Simulation summary

Compound	System	Theory	Remark	Result
He–Ir pair (neutral atoms, isolated)	energies in the center-of-mass system, collision at zero impact parameter, lowest state found	scalar-relativistic LDA	not checked against measurements; lacks spin-orbit coupling, which matters here	classical turning point at 1 eV 1.371 Å; classical turning point at 3 eV 1.242 Å; classical turning point at 10 eV 1.065 Å; classical turning point at 30 eV 0.877 Å; classical turning point at 100 eV 0.658 Å
Zr–Ru pair (neutral atoms, isolated)	energies in the center-of-mass system, collision at zero impact parameter, lowest state found	scalar-relativistic Hartree-Fock	not checked against measurements	classical turning point at 1000 eV 0.671 Å; classical turning point at 3000 eV 0.4756 Å
P–Sr pair (neutral atoms, isolated)	energies in the center-of-mass system, collision at zero impact parameter, lowest state found	scalar-relativistic MP2	not checked against measurements	classical turning point at 1000 eV 0.523 Å; classical turning point at 3000 eV 0.3461 Å
Na–Cu pair (neutral atoms, isolated)	energies in the center-of-mass system, collision at zero impact parameter, lowest state found	scalar-relativistic ωB97M-V	not checked against measurements	classical turning point at 1 eV 1.724 Å; classical turning point at 3 eV 1.573 Å; classical turning point at 10 eV 1.332 Å; classical turning point at 30 eV 1.101 Å; classical turning point at 100 eV 0.860 Å; classical turning point at 300 eV 0.634 Å
an isolated pair of neutral S and Ar atoms	lowest electronic state found, head-on collision, by centre-of-mass energy	scalar-relativistic CCSD(T)	not checked against measurements; less sure, as one determinant describes the pair poorly	classical turning point at 3000 eV 0.2779 Å
Cl–Br pair (neutral atoms, isolated)	energies in the center-of-mass system, collision at zero impact parameter, lowest state found	scalar-relativistic MP2	not checked against measurements	classical turning point at 1000 eV 0.526 Å
an isolated pair of neutral Zn and Rh atoms	lowest electronic state found, head-on collision, by centre-of-mass energy	scalar-relativistic ωB97M-V	not checked against measurements	classical turning point at 1 eV 1.873 Å; classical turning point at 3 eV 1.760 Å; classical turning point at 10 eV 1.562 Å; classical turning point at 30 eV 1.335 Å; classical turning point at 100 eV 1.071 Å; classical turning point at 300 eV 0.835 Å
Mo–Pd pair (neutral atoms, isolated)	energies in the center-of-mass system, collision at zero impact parameter, lowest state found	scalar-relativistic MP2	not checked against measurements	classical turning point at 10 eV 1.576 Å; classical turning point at 30 eV 1.376 Å; classical turning point at 100 eV 1.135 Å; classical turning point at 300 eV 0.914 Å; classical turning point at 1000 eV 0.688 Å; classical turning point at 3000 eV 0.4879 Å
Se–Hg pair (neutral atoms, isolated)	energies in the center-of-mass system, collision at zero impact parameter, lowest state found	scalar-relativistic LDA	not checked against measurements	classical turning point at 1000 eV 0.696 Å; classical turning point at 3000 eV 0.511 Å
S–Bi pair (neutral atoms, isolated)	energies in the center-of-mass system, collision at zero impact parameter, lowest state found	scalar-relativistic CCSD(T)	not checked against measurements	classical turning point at 300 eV 0.864 Å; classical turning point at 1000 eV 0.619 Å; classical turning point at 3000 eV 0.4304 Å
Cd–Tl pair (neutral atoms, isolated)	energies in the center-of-mass system, collision at zero impact parameter, lowest state found	scalar-relativistic PBE0	not checked against measurements	classical turning point at 300 eV 1.023 Å; classical turning point at 1000 eV 0.764 Å; classical turning point at 3000 eV 0.561 Å
Ti–Pt pair (neutral atoms, isolated)	energies in the center-of-mass system, collision at zero impact parameter, lowest state found	scalar-relativistic r2SCAN	not checked against measurements	classical turning point at 300 eV 0.853 Å; classical turning point at 1000 eV 0.636 Å; classical turning point at 3000 eV 0.4544 Å
Ni–Ga pair (neutral atoms, isolated)	energies in the center-of-mass system, collision at zero impact parameter, lowest state found	scalar-relativistic PBE0	not checked against measurements	classical turning point at 1 eV 1.721 Å; classical turning point at 3 eV 1.611 Å; classical turning point at 10 eV 1.431 Å; classical turning point at 30 eV 1.227 Å; classical turning point at 100 eV 0.989 Å; classical turning point at 300 eV 0.771 Å
K–I pair (neutral atoms, isolated)	energies in the center-of-mass system, collision at zero impact parameter, lowest state found	scalar-relativistic ωB97M-V	not checked against measurements	classical turning point at 1 eV 2.155 Å; classical turning point at 3 eV 2.051 Å; classical turning point at 10 eV 1.823 Å; classical turning point at 30 eV 1.513 Å; classical turning point at 100 eV 1.173 Å; classical turning point at 300 eV 0.870 Å
Cd–Re pair (neutral atoms, isolated)	energies in the center-of-mass system, collision at zero impact parameter, lowest state found	scalar-relativistic Hartree-Fock	not checked against measurements; lacks spin-orbit coupling, which matters here	classical turning point at 1 eV 2.659 Å; classical turning point at 3 eV 2.256 Å; classical turning point at 10 eV 1.882 Å; classical turning point at 30 eV 1.570 Å; classical turning point at 100 eV 1.237 Å
an isolated pair of neutral B and Au atoms	lowest electronic state found, head-on collision, by centre-of-mass energy	scalar-relativistic LDA	not checked against measurements	classical turning point at 1 eV 1.384 Å; classical turning point at 3 eV 1.334 Å; classical turning point at 10 eV 1.218 Å; classical turning point at 30 eV 1.051 Å; classical turning point at 100 eV 0.834 Å; classical turning point at 300 eV 0.633 Å